Simulation summary

[HSE06+MBD-FI (on r2SCAN+D4's structures)] orthorhombic germanium monosulfide, scheme: MBD-FI, parts: layers: exfoliation energy in HSE06+MBD-FI = 28.8 meV/Å²
[HSE06+MBD-FI (on r2SCAN+rVV10's structures)] InGeSe (R-3m), scheme: MBD-FI, parts: layers: exfoliation energy in HSE06+MBD-FI = 11.8 meV/Å²
[HSE06+MBD-FI] Nb3 Se2 (I4/mmm, no. 139), scheme: MBD-FI, parts: layers: exfoliation energy in HSE06+MBD-FI = 34.5 meV/Å²
[HSE06+MBD-FI (on r2SCAN+D4's structures)] alpha-gallium germanium telluride, scheme: MBD-FI, parts: layers: exfoliation energy in HSE06+MBD-FI = 14.1 meV/Å²